Calculated properties

InAlO3 (R32) was studied in DFT (r2SCAN), where its calculated band gap equals 3.00 eV.

Within PBEsol+D3(BJ), a two-dimensional (2D) nanosheet of TlGaTe2 is found to have a calculated band gap of 0.62 eV.

PtCu2 (P-3m1) (on the lattice of AuCu2) was studied in DFT (PBEsol), where its calculated band gap equals 0.00 eV.

Within DFT (PBE), Hg2Zn2S3Se (Pm) is found to have a volume per atom of 24.3 Å³ per atom.

Pd2Ni2GeSi3 (Pm) was studied in DFT (PBEsol), where its density of electronic states g(E) within roughly 0.2 eV on either side of the Fermi level equals 0.325 states/eV per atom.

InAlB2N4 (Pm) (+2% biaxial strain in the (010) plane) was studied in DFT (r2SCAN), where its maximum distance from B to its first-shell neighbors equals 1.542 Å and its strain perpendicular to the (010) plane equals -0.487 %.

FePtSb (P-62m) was studied in DFT (PBE), where its total magnetic moment per atom equals 0.88 Bohr magnetons per atom.

A two-dimensional (2D) nanosheet of SnSe was studied in DFT-LDA, where its average in-plane Young's modulus of the sheet equals 40.95 N/m.

Within DFT (PBE), Au2PdPbO4 (I-4m2) is found to have a frequency of the lowest Γ-point optical mode (negative values denote imaginary frequencies) of 32.89 cm-1.

Within DFT (PBEsol), Mn3CoO4 (R-3m) is found to have an enthalpy of formation of -1.07 eV per atom.

Cu3Au-type PtCu3 was studied in DFT (PBE), where its volume per atom equals 13.0 Å³ per atom.

AlB5N3P3 (Amm2) was studied in PET-OMat-S+D3(BJ) (machine-learned potential), where its enthalpy of formation equals -0.13 eV per atom.

A two-dimensional (2D) nanosheet of ScInNb2S4Se4 was studied in rVV10 (remark: doubtful), where its vacuum work function equals 5.63 eV.

Within DFT (PBEsol), monoclinic AlNbO4 (C2/m) (-1% uniaxial strain along [001]) (remark: doubtful) is found to have an electron band mass of 1.31 m0.

InGaZnO4 (R3m) (-1.5% biaxial strain in the (0001) plane) was studied in DFT (r2SCAN), where its mh* (harmonic average over directions) equals 1.169 m0.

Within DFT (PBE), PdNiGe2 (P21/m) (+4.5% biaxial strain in the (010) plane) is found to have a cell parameter a of 5.863 Å, a cell parameter along the b axis of 3.311 Å, a c of 6.378 Å, a mass density of 8.325 g/cc, a ⟨dNN⟩ of 2.446 Å and a smallest first-neighbour distance of palladium of 2.556 Å.

Within vdW-DF, SnNiTe2 (R-3m) is found to have a volume per atom of 27.0 Å³ per atom.

Within PBE+U, Gd2Ni3In9 (Cmcm) is found to have a total magnetic moment per atom of 0.00 Bohr magnetons per atom.

Ti4Fe2O (C2/m) (+1% biaxial strain in the (001) plane) was studied in DFT (PBE) (remark: doubtful), where its cell parameter a equals 4.496 Å, its cell parameter along the b axis equals 9.489 Å, its c equals 4.413 Å, its mass density equals 5.639 g/cc, its ⟨dNN⟩ equals 2.013 Å and its smallest first-neighbour distance of iron equals 1.927 Å.

A two-dimensional (2D) nanosheet of NbSSe was studied in PET-OMat-S (machine-learned potential), where its frequency of the lowest Γ-point optical mode (negative values denote imaginary frequencies) equals 154.3 cm-1.

Within rev-vdW-DF2, TiMoTe4 (C2/m) (-1% uniaxial strain along [010]) is found to have a density of electronic states g(E) within roughly 0.4 eV on either side of the Fermi level of 0.742 states/eV per atom, an energy relative to the unstrained structure of 0.720 meV/atom and a uniaxial stress (tension positive) of -0.694 GPa.

MgCoO2 (Pmn2_1) (+2% biaxial strain in the (010) plane, other dimensions held) was studied in DFT (PBEsol), where its total magnetic moment per atom equals 0.75 Bohr magnetons per atom.

SnGe2Te3 (Cm) was studied in PET-OMAD-S (machine-learned potential), where its volume per atom equals 27.6 Å³ per atom.

Within DFT (PBEsol), Hf3ZrO8 (Pmm2) (-0.8% biaxial strain in the (100) plane) is found to have an energy relative to the unstrained structure of 1.546 meV/atom and an average in-plane stress (tensile positive) of -2.648 GPa.

Within DFT (PBE), FeCoPt2 (Fm-3m) (remark: not the ground state) is found to have a total magnetic moment per atom of 1.40 Bohr magnetons per atom.

Within DFT (r2SCAN), Tl3AsO3 (R3m) is found to have an enthalpy of formation of -0.95 eV per atom.

Sc4In3N7 (C2/m) (-2% uniaxial strain along [010]) was studied in DFT (PBE), where its frequency of the lowest Γ-point optical mode (negative values denote imaginary frequencies) equals 122.2 cm-1, its orientationally averaged electronic relative permittivity εr,∞ equals 9.594 and its n_avg (long-wavelength limit, mean over directions) equals 3.097.

Within optB88-vdW, HfTiCl8 (P2) (+1.5% uniaxial strain along [001]) is found to have a volume per atom of 25.8 Å³ per atom.

SrCaGaTaO6 (I-4) was studied in DFT (r2SCAN), where its enthalpy of formation equals -3.06 eV per atom.

WSnTe4 (P-6m2) was studied in LAK (remark: doubtful: it includes the strain energy of another functional's geometry), where its enthalpy of formation equals 0.21 eV per atom.

GeSi4C4Sn (P3m1) (at 6 GPa) was studied in rev-vdW-DF2, where its cell parameter a equals 3.055 Å, its c equals 15.70 Å, its mass density equals 4.602 g/cc, its ⟨dNN⟩ equals 1.963 Å, its smallest first-neighbour distance of germanium equals 2.462 Å and its maximum distance from Ge to its first-shell neighbors equals 2.462 Å.

Within SCAN, Hf3W3Ti2C4 (P3m1) is found to have a density of electronic states g(E) within roughly 0.4 eV on either side of the Fermi level of 0.674 states/eV per atom.